Calculated properties

formula	space group	case	method	result
ordered Sc$_{0.125}$Al$_{0.875}$N	#8	titanium atom occupying a scandium lattice site, alloy with an ordered atomic arrangement	r²SCAN	nearest-neighbor Ti-N distance (charge state -1) 2.04 angstrom; Ti displacement from the ideal lattice site, charge state -1 0.20 angstrom
ordered In$_{0.125}$Al$_{0.875}$N	#8	titanium atom occupying an aluminum lattice site, chemically ordered alloy, 4b site, 4 N neighbors, mean bond length 1.90 Å	r²SCAN	nearest-neighbor Ti-N distance (charge state +1) 1.92 angstrom; Ti displacement from the ideal lattice site, charge state +1 0.04 angstrom; nearest-neighbor Ti-N distance (charge state 0) 1.99 angstrom; Ti displacement from the ideal lattice site, charge state 0 0.09 angstrom